compound  space group  theory  remark  result
3R-tungsten diselenide  -  GFN1-xTB (tight binding)  doubtful: it relaxed to a cell whose proportions differ from the given one's by over 8%  elastic constant C44 18.20 GPa; Poisson's ratio (Hill average) 0.206
zirconium tungstate  P-3m1, #164  PET-OMat-S+D3(BJ) (machine-learned potential)  doubtful: the cell is unstable against strain in DFT  elastic constant C44 7.96 GPa; Poisson's ratio (Hill average) 0.407
Ba4Se3Te  I4/mmm, #139  DFT-HSE06  -  elastic constant C44 15.30 GPa; Poisson's ratio (Hill average) 0.253; longitudinal speed of sound in a polycrystal 3.593 km/s; transverse speed of sound in a polycrystal 2.067 km/s; elastic Debye temperature 202.7 K
Rb2KTcO4  I-4  SevenNet-l3i5 (machine-learned potential)  -  elastic constant C44 5.66 GPa; Poisson's ratio (Hill average) 0.375; longitudinal speed of sound in a polycrystal 3.068 km/s; transverse speed of sound in a polycrystal 1.370 km/s; elastic Debye temperature 165.8 K
In2Al3Sb5  I-4m2, #119  PET-MAD-S 1.6 (machine-learned potential)  -  elastic constant C44 31.26 GPa; Poisson's ratio (Hill average) 0.287; Vickers hardness (empirical estimate) 3.544 GPa; longitudinal speed of sound in a polycrystal 4.030 km/s; transverse speed of sound in a polycrystal 2.204 km/s; elastic Debye temperature 231.4 K
KMo3Te3  P63/m  DFT-PBEsol  -  elastic constant C44 18.14 GPa; Poisson's ratio (Hill average) 0.245; longitudinal speed of sound in a polycrystal 2.963 km/s; transverse speed of sound in a polycrystal 1.722 km/s; elastic Debye temperature 191.9 K
LaMn6Sn4Ge2  P6/mmm, #191  MACE-MPA-0 (machine-learned potential)  -  elastic constant C44 57.47 GPa; Poisson's ratio (Hill average) 0.200; longitudinal speed of sound in a polycrystal 4.469 km/s; transverse speed of sound in a polycrystal 2.736 km/s; elastic Debye temperature 345.9 K
Hf3Ru3Ge2Si  P-62m  MACE-MPA-0 (machine-learned potential)  -  elastic constant C44 113.8 GPa; Poisson's ratio (Hill average) 0.316; longitudinal speed of sound in a polycrystal 5.384 km/s; transverse speed of sound in a polycrystal 2.793 km/s; elastic Debye temperature 368.7 K
Mg5Cu4Zn  P4/mmm, #123  MACE-MPA-0 (machine-learned potential)  -  elastic constant C44 52.78 GPa; Poisson's ratio (Hill average) 0.286; longitudinal speed of sound in a polycrystal 4.678 km/s; transverse speed of sound in a polycrystal 2.562 km/s; elastic Debye temperature 337.6 K
Pt12Ni3Cu  P4/mmm, #123  EAM (force field)  -  elastic constant C44 96.57 GPa; Poisson's ratio (Hill average) 0.371
Sc4Pd2AuIn  R-3m  MACE-MPA-0 (machine-learned potential)  -  elastic constant C44 23.24 GPa; Poisson's ratio (Hill average) 0.331; longitudinal speed of sound in a polycrystal 4.021 km/s; transverse speed of sound in a polycrystal 2.020 km/s; elastic Debye temperature 249.1 K
BaCu4P2  R-3m, #166  PET-MAD-S 1.6 (machine-learned potential)  -  elastic constant C44 24.32 GPa; Poisson's ratio (Hill average) 0.367; longitudinal speed of sound in a polycrystal 4.297 km/s; transverse speed of sound in a polycrystal 1.969 km/s; elastic Debye temperature 258.9 K
YZn2Al2  I4/mmm, #139  PET-MAD-S 1.6 (machine-learned potential)  -  elastic constant C44 59.15 GPa; Poisson's ratio (Hill average) 0.246
Fe2ZnAl  I-4m2, #119  PET-OMat-S (machine-learned potential)  -  elastic constant C44 79.23 GPa; Poisson's ratio (Hill average) 0.335
In6GaN7  R-3  PET-MAD-S 1.6 (machine-learned potential)  -  elastic constant C44 93.70 GPa; Poisson's ratio (Hill average) 0.264
Sc8SnGe3Se4  R-3m  PET-OMAD-S (machine-learned potential)  -  elastic constant C44 69.92 GPa; highest zone-centre vibration of the computed cell 277.6 cm⁻¹; energy of mixing from Sc2GeSe and Sc2SnSe in the R-3m structure 17.95 meV/atom; Poisson's ratio (Hill average) 0.264; longitudinal speed of sound in a polycrystal 5.097 km/s; transverse speed of sound in a polycrystal 2.884 km/s